Simulation summary

According to r²SCAN+rVV10, a Ge atom (bonded to 4 Cl) of gaseous germanium tetrachloride (GeCl4) (isolated molecule) has a bond distance R(Ge–Cl) of 2.11 Å.